Computed values

1. YInSc2Te2 in P4mm: DFT-LDA (remark: doubtful: it includes the strain energy of another functional's geometry) mixing enthalpy with respect to P4/nmm YScTe and P4/nmm InScTe 49.80 meV/atom
2. YIn3Sc4Te4 in I4mm: TM (remark: doubtful: the cell and its end members may not have kept one structure) mixing enthalpy with respect to P4/nmm YScTe and P4/nmm InScTe 55.70 meV/atom